DFT results

compound & case & theory & remark & binding energy of the Mo 3d5/2 photoemission line (zero at the Fermi level, calibrated using one measured line) [eV] & ΔEB(Mo 3d5/2) relative to the substrate line [eV] \\
\hline
clean Mo(110) & surface Mo atom (bonded to 10 Mo, and to O of the adsorbate; 0.2 Å above the adsorbate-free surface's top heavy atom; one of 3 alike) beside intact adsorbed Hf(OEt)4, coverage 0.65 per nm² & PBEsol ΔSCF on r²SCAN+rVV10 geometries & its lab check passed, but had no case like this & 227.94 & 0.04 \\